DFT results

r2SCAN meta-GGA run on LiBa2GaP2H2 [P-4m2, tetragonal] finished: formation energy = -0.9 eV per atom
r2SCAN meta-GGA run on LiPd2Ga [P4/mmm, tetragonal], (001)-oriented surface finished: electron work function = 3.5 eV